Calculated properties

crystal  symmetry  functional  SOC-induced valence-band spin splitting [meV]  k-linear spin-splitting coefficient of the valence band [eV Å]  spin splitting ΔCB [meV]  spin-splitting parameter α of the conduction band [eV Å]
Na2H4Te2O7  P-1  r2SCAN with spin–orbit coupling  0.00  0.00  0.00  0.00
LaBiO₃  P2₁/c, #14  r2SCAN with spin–orbit coupling  0.00  0.00  0.00  0.00
Cs₂RbAg₃P₂  R3̄m, #166  r2SCAN with spin–orbit coupling  0.00  0.00  0.00  0.00
In2SnI2Br2  C2/m  r2SCAN with spin–orbit coupling  0.00  0.00  0.00  0.00